Simulation summary

α-cristobalite SiO2(101) with 4.9 single silanols per nm², band of the antisymmetric N-C stretch of CH3 bonded to N (mixed with the rock of CH3 bonded to C; 2 modes per cell) at the reacting site after the step O-H* + Mo(NtBu)2(NMe2)2 → O-Mo(NtBu)2(NMe2)* + HNMe2, 1.6 nm² cell by r²SCAN+rVV10 (remark: the product may have lower forms) => mean bond distance of the stretching bonds 1.453 Å, longitudinal Cartesian force constant between the bonded atoms 19.7 eV/Å², relative weight of the specified vibration in the band 36 %